As₂S₂Se in R3m, (0001) biaxial strain, ε = -0.5% / HSE06+D3 (remark: doubtful) / hole mass (harmonic mean over directions): 0.458 m_e
BeZrIrAl in F-43m / rSCAN / hole mass (harmonic mean over directions): 0.473 m_e
Zn₂SrRb₂S₄ in C2/m / vdW-DF2 (remark: doubtful) / hole mass (harmonic mean over directions): 1.107 m_e
InPt₂Ti₂Sb in I-42d / AK13 / hole mass (harmonic mean over directions): 0.837 m_e
NbTaBa₂O₇ in Amm2, constrained to the Sr₂TaNbO₇ lattice / DFT (PBEsol) / hole mass (harmonic mean over directions): 1.603 m_e
C6H18N8O6S2 in P-1, -3.6% biaxial strain in the (001) plane, other dimensions held / r²SCAN+D3(BJ) (remark: doubtful) / hole mass (harmonic mean over directions): 6.342 m_e
Mg2Hg3ZnS6 in P3m1, at 0.5 GPa / EV93 / hole mass (harmonic mean over directions): 0.473 m_e
triberyllium dinitride in P6₃/mmc, (0001) biaxial strain, ε = -1.5% / DFT (PBEsol) / hole mass (harmonic mean over directions): 0.789 m_e / energy relative to the unstrained cell: 6.289 meV/atom / mean in-plane stress, positive in tension: -9.350 GPa
ScSeF in C2/m / SCAN+rVV10 / hole mass (harmonic mean over directions): 0.729 m_e
Pt₄Zr₂HfAs₄ in I-42m / HLE17 / hole mass (harmonic mean over directions): 0.367 m_e
GaKBr₆ in P1, uniaxial strain ε = -2% along [001] / DFT (PBEsol) (remark: doubtful) / hole mass (harmonic mean over directions): 2.535 m_e
cadmium aluminum oxide in R3m / WC / hole mass (harmonic mean over directions): 4.517 m_e
ordered SrCaSi₀.₅Ge₀.₅ in Imma, (001) biaxial strain, ε = +1.5% / MVS / hole mass (harmonic mean over directions): 0.592 m_e
Cs2InSb in P21/m, +1% uniaxial strain along [010] / DFT (PBEsol) (remark: doubtful: the gap is so narrow that the bands may be inverted) / hole mass (harmonic mean over directions): 0.909 m_e
Pb₃STe₂ in Immm / DFT (PBEsol) / hole mass (harmonic mean over directions): 0.113 m_e
HMnOI in Pmc2₁ / DFT (PBEsol) / hole mass (harmonic mean over directions): 0.525 m_e / largest spin moment on one atom: 4.370 μB